Calculated properties

| Formula | Symmetry | System | Theory | Remark | Effective mass of electrons [m₀] | measured |
|---|---|---|---|---|---|---|
| indium niobate (InNbO4) | Cmmm | -1% biaxial strain parallel to (001) | DFT-PBEsol | - | 0.67 | - |
| h-boron nitride | - | -1.2% biaxial strain parallel to (0001) | DFT-r2SCAN | - | 0.55 | - |
| PbSi2N4 | P21/m | - | DFT-PBEsol | - | 0.40 | - |
| Ge2N2O | Cmc21 | uniaxial strain ε = +1.2% along [001] | PBE+D3 | - | 0.32 | - |
| CsAu3O2 | P-3m1 | -0.75% biaxial strain parallel to (10-10) | TPSS | doubtful | 1.81 | - |
| NaGaTe2 | I-42d | - | DFT-r2SCAN | - | 0.25 | - |
| ordered MoS0.25Se1.75 | Pm | uniaxial strain ε = +1% along [100] | rVV10 | doubtful | 0.69 | - |
| Ba3Si6N2O12 | P-3 | +2% uniaxial strain along [1-100] | DFT-r2SCAN | - | 0.51 | - |
| Sc5In2N7 | I4/mmm | - | DFT-r2SCAN | - | 0.29 | - |
| ordered GeS0.5Se0.5 | Pmn21 | - | DFT-PBE | doubtful | 0.33 | - |
| body-centered tetragonal zinc(II) oxide | - | biaxially strained by +3% in the (001) plane, cell otherwise fixed | DFT-r2SCAN | - | 0.19 | unstrained ZnO (hexagonal, P63mc): electron mass = 0.27 m_e (300 K) |
| Lu2Ge2O5 | P-3m1 | - | rVV10 | - | 0.35 | - |